We ran r2SCAN+rVV10, averaged at 300 K on Ag2WS4 [I-42m] and found that its average hole effective mass is 1.16 mₑ. When tetragonal Cs2AgBiBr6 is calculated with r2SCAN+rVV10, averaged at 300 K, the average hole effective mass is 0.43 mₑ. When orthorhombic lead hafnium oxide (PbHfO3) [Ima2, orthorhombic] is calculated with r2SCAN, averaged at 300 K, the average hole effective mass is 0.86 mₑ. When Cd2ZnTeO6 [P-1] is calculated with r2SCAN+rVV10, averaged at 300 K, the average hole effective mass is 2.73 mₑ.